| Formula | System | Theory | Remark | Transition level above valence band of 4H-SiC (0/-2) [eV] |
|---|---|---|---|---|
| interstitially incorporated C close to where the SiO$_2$ film meets the 4H-SiC(1$\bar{1}$00) substrate | 1.0 Å into the amorphous SiO2 from interface 2, bonded to 1 C + 3 Si at charge +2, bonded to 1 C + 2 Si at charge -2 | HISS | one site in one model; one charge is only metastable; includes a wider rearrangement of the stack; the defect moves or rebonds away from this site; not converged with the cell's size; its depth differs with its charge; the same calculation in HSE06 missed its lab check | 4.32 |